When Cs2NiF5 (P4/mmm) (-1.2% uniaxial strain along [001]) is calculated with sX-LDA, the largest spin moment on one atom is 1.242 μB.
When HfTe6Ti2 (P-31m) (-3% biaxial strain in the (0001) plane, other dimensions held) is calculated with LDA, the density of states within about 0.2 eV of the Fermi level is 0.479 states/eV per atom.